First-principles data

| formula | space group | case | experiment | theory | result |
|---|---|---|---|---|---|
| ZrCaP2 | #141 | - | - | r2SCAN meta-GGA | D_calc 3.81 g/cm³; energy relative to competing phases 76 meV/atom; E_coh 5.04 eV atom⁻¹; total DOS at the Fermi energy 0.09 per eV per atom |
| CdGe2O5 | #2 | - | - | r²SCAN+rVV10 | D_calc 6.32 g/cm³; energy relative to competing phases 9 meV/atom; E_coh 4.73 eV atom⁻¹ |
| Cs2Cd3Te4 | Ibam | - | Cs2Cd3Te4 (phase not stated): density 5.54 g/cm³ | r²SCAN+rVV10 | D_calc 5.42 g/cm³; energy relative to competing phases -35 meV/atom; E_coh 2.60 eV atom⁻¹ |
| Sc8Te | #139 | - | - | r2SCAN meta-GGA | D_calc 3.74 g/cm³; energy relative to competing phases 135 meV/atom; E_coh 4.01 eV atom⁻¹; total DOS at the Fermi energy 0.90 per eV per atom |
| Pt12Ni4Si16B | #6 | spin polarisation off | - | r2SCAN meta-GGA | D_calc 10.86 g/cm³; E_coh 5.58 eV atom⁻¹; total DOS at the Fermi energy 0.322 per eV per atom |
| cubic strontium titanate | - | - | density 5.118 g/cm³ (cubic perovskite, ceramic, X-ray (theoretical) density from measured unit cell volume, X-ray diffraction) | r2SCAN meta-GGA | D_calc 5.11 g/cm³; E_coh 6.45 eV atom⁻¹ |
| PtZn16Tl15Li16S32 | #1 | - | - | r²SCANh | D_calc 5.39 g/cm³; energy relative to competing phases 66 meV/atom |
| Ca2Mo3O8 | P-1 | - | - | r²SCAN+U+rVV10 | D_calc 4.77 g/cm³; energy relative to competing phases 59 meV/atom |
| Sn2Bi2Te5 | #164 | - | - | rev-vdW-DF2 | D_calc 7.10 g/cm³; energy relative to competing phases 3 meV/atom |
| La4ON3 | #65 | - | - | r2SCAN meta-GGA | D_calc 7.00 g/cm³; energy relative to competing phases -1 meV/atom; E_coh 6.09 eV atom⁻¹; total DOS at the Fermi energy 0.20 per eV per atom |
| AuSbN2 | #122 | - | - | r2SCAN meta-GGA | D_calc 9.26 g/cm³; energy relative to competing phases 915 meV/atom; E_coh 3.00 eV atom⁻¹; total DOS at the Fermi energy 0.17 per eV per atom |
| TaScC2 | #166 | - | - | r2SCAN meta-GGA | D_calc 8.87 g/cm³; E_coh 7.63 eV atom⁻¹; total DOS at the Fermi energy 0.121 per eV per atom |